Simulation summary

r2SCAN predicts that RhTi3N (Cmcm) has a free-carrier plasma energy without interband screening of 2.60 eV, a lowest of the three principal unscreened plasma energies of 1.99 eV, a lowest-energy plasmon of 14.59 eV, an opaque-surface solar absorptance α_sol of 42 %, a T_vis of a 10 nm film of 22 % and a hyperbolic bandwidth of 0.00 eV.
r2SCAN+rVV10 predicts that InAgSiSe4 (I-4) has an effective hole mass parallel to the ab plane of 1.4 mₑ and an effective mass of holes in the c direction of 0.68 mₑ.
r2SCAN+rVV10 gives C8H6AgNO2 (P21/c) an E_hull of 265 meV/atom, a cohesive energy of the solid of 5.12 eV/atom and a mass per unit volume of 2.44 g cm⁻³.
HSE06 predicts that K2AlF5 (P4/mmm) has a computed VBM–CBM gap of 8.66 eV.
r2SCAN gives Zr4CN3 (Pm-3m) an interband part of Im ε(ω) at a photon energy of 3 eV of 2.7 and an interband part of Im ε(ω) at a photon energy of 5 eV of 8.3.
r2SCAN+rVV10 shifted to the HSE06 gap gives Ga6SnTe10 (C2) a principal refractive index at 589 nm (axis inclined 42° to c) of 3.63, a n (λ = 589 nm, E at 42° to a) of 3.78 and a refractive index n along [010] at λ = 589 nm of 3.84.
r2SCAN+rVV10 shifted to the HSE06 gap gives FrTl3Br4 (Cmmm) a long-wavelength refractive index of 2.02, an ε_inf of 4.10, an index of refraction n for 589 nm light of 2.11, a long-wavelength birefringence of 0.005, a birefringence Δn at 589 nm of 0.006 and an Abbe no. of 16.
r2SCAN gives CaCu6Ga4 (P-6m2) a Ca 3d partial density of states at the Fermi level per eV per Ca atom of 0.50, a Cu 3d partial density of states at the Fermi level per eV per Cu atom of 0.11, a Ga 4s partial density of states at the Fermi level per eV per Ga atom of 0.057 and a Ga 4p partial density of states at the Fermi level per eV per Ga atom of 0.45.
r2SCAN+U+rVV10 gives MnSO3·3H2O (P212121) a G of 21.6 GPa, a Young modulus of 56.3 GPa, a Poisson's ratio ν of 0.30, a mass per unit volume of 2.47 g cm⁻³, a hydrostatic bulk modulus of 47.5 GPa and a universal anisotropy index A^U of 0.37. When MnSO3(H2O)3 (gravegliaite, Pnma) is measured, the density is 2.39 g/cm³ (single crystal, calculated from X-ray cell).
r2SCAN gives In4AuLa (Cmcm) a G of 21.3 GPa, a Young modulus of 57.6 GPa, a Poisson's ratio ν of 0.35, a mass per unit volume of 8.77 g cm⁻³, a hydrostatic bulk modulus of 65.2 GPa and a universal anisotropy index A^U of 1.5.
r2SCAN+rVV10 gives Ag5Ge2Te7 (C2) a worst-axis ρ_0λ of 79.8 ×10⁻¹⁶ Ω m².
r2SCAN gives Sn3In4O12 (P1) an elastic constant C45 of -16.8 GPa, an elastic constant C46 of -8.5 GPa and an elastic constant C56 of -2.8 GPa.
r2SCAN+rVV10 gives GdYI6 (C2) an abs(m_spin) on Gd (SOC) of 6.98 Bohr magnetons and a net μ_spin (SOC) of 6.98 μB per formula unit.
r2SCAN gives ScCaS2F (P4/nmm) an E_hull of 70 meV/atom, a cohesive energy of the solid of 5.38 eV/atom and a mass per unit volume of 3.01 g cm⁻³.
r2SCAN predicts that CdNa2Si2S6 (Cc) has a volume of 23.4 Å³ per atom.
r2SCAN+rVV10 gives Gd6FeCl10 (P-1) a conduction-band density-of-states effective mass of 12 mₑ, a N_C (300 K) of 1e+21 per cm³, a spacing of the two lowest conduction bands in the spin channel of the CBM of 0.00 eV, a hole effective mass of 28 mₑ, a DOS effective mass m*_DOS (holes) of 12 mₑ and an effective density of states in the valence band at 300 K of 1e+21 per cm³.